rev-vdW-DF2 gives nitrogen adatom on PF₃-precovered molybdenum (110) (3.6 × 10¹⁴ PF₃ per cm²) (surface cell area 1.12 nm²) a q_Bader(ads) of -1.19 e, a work-function difference between the surface with and without the adsorbate of 0.20 eV and a maximum harmonic vibrational wavenumber of the adsorbate of 561 cm-1.

rev-vdW-DF2 predicts that CH₂C(O)CCHCHC adsorbed on the Pt(111) surface has a q_Bader(ads) of -0.29 e, a change in work function due to adsorption of one adsorbate per 1.29 nm² of -0.25 eV and a maximum harmonic vibrational wavenumber of the adsorbate of 3044 cm-1.

rev-vdW-DF2 gives oxygen adatom on CH₂CHCH₂-precovered iridium (211) (1.8 × 10¹⁴ CH₂CHCH₂ per cm²) (surface cell area 1.09 nm²) a q_Bader(ads) of -0.77 e, a work-function difference between the surface with and without the adsorbate of 0.27 eV and a maximum harmonic vibrational wavenumber of the adsorbate of 568 cm-1.

rev-vdW-DF2 predicts that Al(N(CH3)2)3 adsorbed on Al/Ni-terminated NiAl(110) precovered with 8.5 CO per nm² (surface cell area 1.64 nm²) has a q_Bader(ads) of 0.38 e, a work-function difference between the surface with and without the adsorbate of -0.64 eV and a maximum harmonic vibrational wavenumber of the adsorbate of 3028 cm-1.

r2SCAN+rVV10 predicts that Si2H6 adsorbed on GaN(0001), with NH2 on three in four of the top Ga atoms and NH3 on the rest (coverage 0.95 per nm², intact) (remark: the slab has an unscreened polarization field; some Bader basins are ill defined) has a total Bader charge summed over the adsorbate atoms, net of nuclear charge of -0.01 e.

rev-vdW-DF2 predicts that CH₂* on CH₂CHCH₂-precovered Rh(111), 3.0 CH₂CHCH₂ nm⁻² (surface cell area 1.01 nm²) has a q_Bader(ads) of -0.32 e, a work-function difference between the surface with and without the adsorbate of -0.05 eV and a maximum harmonic vibrational wavenumber of the adsorbate of 2919 cm-1.

rev-vdW-DF2 gives SiH₂Cl adsorbed on the Br-precovered (6.5 nm⁻²), Si-terminated (112) surface of tetragonal MoSi₂ (surface cell area 1.24 nm²) (remark: the surface itself rearranges; the layer rearranges into a higher form than its reference, and a lower one may exist; the layer has a lower arrangement that the search missed) a q_Bader(ads) of 0.02 e, a work-function difference between the surface with and without the adsorbate of -0.23 eV and a maximum harmonic vibrational wavenumber of the adsorbate of 2194 cm-1.

rev-vdW-DF2 gives SiH3SiH2SiH2 adsorbed on Ni/Si-terminated NiSi(111) precovered with 1.7 CH2CHCH2 per nm² (1.16 nm² cell) a q_Bader(ads) of -0.08 e, a work-function difference between the surface with and without the adsorbate of 0.18 eV and a maximum harmonic vibrational wavenumber of the adsorbate of 2143 cm-1.

rev-vdW-DF2 predicts that Si₂Cl₆ adsorbed on Si-terminated CoSi₂(111) precovered with 3.4 acac per nm² (1.49 nm² cell, acac: acetylacetonate) (remark: the surface itself rearranges; the layer rearranges into a lower form than its reference; the layer has a lower arrangement that the search missed) has a q_Bader(ads) of -0.04 e, a work-function difference between the surface with and without the adsorbate of 0.16 eV and a maximum harmonic vibrational wavenumber of the adsorbate of 579 cm-1.

rev-vdW-DF2 gives Al(C2H5)(dmap) adsorbed on Al-terminated Ni2Al3(10-11) (dmap: 1-dimethylamino-2-propoxide) a q_Bader(ads) of -0.56 e, a change in work function due to adsorption of one adsorbate per 1.93 nm² of -0.92 eV and a maximum harmonic vibrational wavenumber of the adsorbate of 3053 cm-1.

rev-vdW-DF2 predicts that NH₂ adsorbed on Ru(101̄5) precovered with 1.2 dmbd per nm² (1.69 nm² cell, dmbd: 2,3-dimethylbutadiene) has a q_Bader(ads) of -0.36 e, a work-function difference between the surface with and without the adsorbate of -0.15 eV and a maximum harmonic vibrational wavenumber of the adsorbate of 3449 cm-1.

rev-vdW-DF2 gives adsorbed Si₃H₈ on the silicon-terminated (111) surface of NiSi₂ already bearing 5.2 CH₂CHCH₂ per square nanometer (surface cell area 1.15 nm²) (remark: the surface itself rearranges; the layer has a lower arrangement that the search missed; the search may have missed a lower arrangement of the layer) a q_Bader(ads) of 0.01 e, a work-function difference between the surface with and without the adsorbate of 0.03 eV and a maximum harmonic vibrational wavenumber of the adsorbate of 2160 cm-1.

r2SCAN+rVV10 predicts that Hf(NMe2)4 adsorbed on β-Si3N4(0001) with 6.0 Cl and 6.0 NH per nm² (molecularly adsorbed at 0.67 per nm²) has a total Bader charge summed over the adsorbate atoms, net of nuclear charge of 0.01 e and an adsorption-induced vacuum level shift of -0.04 eV.

r2SCAN+rVV10 gives acetic acid adsorbed on GaAs(100)-(2×2), ending in As-S pairs (molecularly adsorbed at 0.78 per nm²) a total Bader charge summed over the adsorbate atoms, net of nuclear charge of -0.04 e and an adsorption-induced vacuum level shift of -0.40 eV.